compound; space group; case; theory; remark; result
F2H2Sn; #4; Ga-on-Sn substitution (Ga_Sn), site fraction 1/6; optPBE-vdW; doubtful: differences from other cells or methods may come from unequal k-meshes, smearings or other settings; maximum site-projected spin moment 0.421 μB
beta-diniobium carbide; -; Rh-on-Nb substitution (Rh_Nb), site fraction 1/18; r2SCAN-L; -; density of electronic states g(E) within roughly 0.4 eV on either side of the Fermi level 0.466 states/eV per atom
GeO8SiSr4; #65; -; DFT-PBEsol; -; ΔE_f -2.76 eV per atom
(11-20)-oriented ClCsO3 surface; #160; slab thickness = 6.3 Å; DFT (r2SCAN); -; "nearest-neighbor distance averaged over all atoms 1.811 Å; slab thickness between the outermost nuclei 5.336 Å; minimum atomic pair distance r_min 1.481 Å"
AgAl2CuTe4; #121; -; MACE-MPA-0 (machine-learned potential); -; V/N 29.9 Å3/atom
AgCo4CuSn8; #12; -; DFT (r2SCAN); -; "density of electronic states g(E) within roughly 0.4 eV on either side of the Fermi level 0.578 states/eV per atom; alloy formation enthalpy from the R-3m parent compounds Co2CuSn4 and Co2AgSn4 8.371 meV atom⁻¹"
LaRu2Sb2; #67; Pt-on-Ru substitution (Pt_Ru) (5-fold site), site fraction 1/12; hybrid DFT (HSE06); -; density of electronic states g(E) within roughly 0.4 eV on either side of the Fermi level 0.414 states/eV per atom
Ir3Mg2Sb; -; slab model of the (10-10) surface, slab thickness of about 8 Å, surface indexed in the ordered cell; BEEF-vdW; -; work function 4.37 eV
Hf2MgO5; #63; -; DFT (r2SCAN); -; ΔE_f -3.67 eV per atom
cesium hexachlorostannate; #164; neutral Cl-site vacancy (V_Cl), pure-element reservoirs, 27-atom supercell; DFT (r2SCAN); -; formation energy E_f 2.38 eV
(100)-oriented AlNO2Zn2 surface; #36; slab thickness = 14.2 Å; DFT-PBEsol; -; ionization energy 5.78 eV
BaCuGa2Pd; #129; -; r2SCAN+SOC; -; V/N 21.2 Å3/atom
Au2PdZn2; #166; -; DFT-PBEsol; -; lowest q = 0 optical phonon frequency ν_opt (minus sign if imaginary) 96.83 cm^-1
CrGa2Ir; #225; Ge-on-Ga substitution (Ge_Ga), site fraction 1/16; PET-OMat-S (machine-learned potential); -; substitution energy E_sub 0.66 eV
CdCuMg3Si2Zn2; #38; -; DFT-PBEsol; -; ΔE_f -0.06 eV per atom
Ca2PdPt8Sr; #12; neutral Pt-site vacancy (V_Pt) (7-fold site), pure-element reservoirs, 36-atom supercell; DFT (r2SCAN); -; formation energy E_f 2.03 eV
Cd2Mg2STe3; #8; -; r2SCAN+D4; -; direction-averaged hole mass m_h (harmonic mean) 0.382 m_0
TaCo2P2; P-3m1; Cl substituting for P, 1 in 12; PBEsol+DMFT; -; "maximum dynamically screened moment of a d shell in the paramagnetic state 0.167 μB; max. d-shell μ_inst 1.364 μB"
CdZn2S2Te; P3m1; (11-20) surface, 8.1 Å film; WC; -; ionization energy 5.46 eV
FeMnNi8Pt2; #12; -; DFT (r2SCAN); -; "Hill-averaged Poisson ratio 0.294; longitudinal sound velocity v_l (polycrystalline) 5.489 km s⁻¹; S-wave velocity of the polycrystalline material 2.964 km s⁻¹; θ_D from elastic constants 432.7 K"
CaCu4In; #216; Zr-on-Ca substitution (Zr_Ca), site fraction 1/4; DFT (r2SCAN); -; "cell parameter a 7.143 Å; average distance from the dopant site to its 16 nearest neighbors 2.955 Å; ΔV/V (per-atom volumes) -1.815 %"
Ruddlesden-Popper strontium orthotitanate; -; Er-on-Sr substitution (Er_Sr), site fraction 1/10; DFT-PBEsol; -; substitution energy E_sub -0.39 eV
Fr2Se3; Cmc21; (110) surface, 13.0 Å film; hybrid DFT (HSE06); -; calculated E_g 2.01 eV
Al2As2InSb; #6; Ga-on-In substitution (Ga_In) (next to 3 As and 1 Sb), site fraction 1/4; TPSS; -; "calculated largest energy gap near the Fermi level 0.373 eV; calculated energy gap between occupied and unoccupied states 0.373 eV"
Al6La2Pd; -; slab model of the (10-10) surface, film thickness ~10 Å, plane indexed on the ordered lattice, Ga replacing the outermost Al atoms; hybrid DFT (HSE06); -; density of electronic states g(E) within roughly 0.2 eV on either side of the Fermi level 0.342 states/eV per atom
Mo4Ta5; #164; W-on-Mo substitution (W_Mo) (next to 8 Ta), site fraction 1/16; BEEF-vdW; -; density of electronic states g(E) within roughly 0.4 eV on either side of the Fermi level 0.824 states/eV per atom
CPuRu3; #221; Hf-on-Pu substitution (Hf_Pu), dopant: Hf, 25%; WC; -; "density of electronic states g(E) within roughly 0.4 eV on either side of the Fermi level 1.357 states/eV per atom; spin polarisation of the electronic states near the Fermi level 70.42 %; M_tot per cell 11.66 μB; maximum site-projected spin moment 4.244 μB"
(11-20)-oriented CoNi2Ru surface; #166; slab thickness = 6.3 Å; PET-OMat-S (machine-learned potential); -; surface energy σ 2.35 J m⁻²
Sb5Sr8Te; #82; Ca-on-Sr substitution (Ca_Sr) (site 1 of 2), site fraction 1/16; r2SCAN+SOC; -; density of electronic states g(E) within roughly 0.4 eV on either side of the Fermi level 0.506 states/eV per atom
La2CuO4; Cmce; Sn substituting for Cu, 1 in 4; DFT-PBEsol; -; density of electronic states g(E) within roughly 0.4 eV on either side of the Fermi level 0.087 states/eV per atom
Ag3Au8In2; #65; neutral Au-on-Ag antisite defect (Au_Ag) (12-fold site), pure-element reservoirs, 26-atom supercell; BEEF-vdW; doubtful: it includes the strain energy of another functional's geometry; formation energy E_f 0.06 eV
(100)-oriented Hf2NZr surface; #52; slab thickness = 11.1 Å; hybrid DFT (HSE06); -; density of electronic states g(E) within roughly 0.2 eV on either side of the Fermi level 0.620 states/eV per atom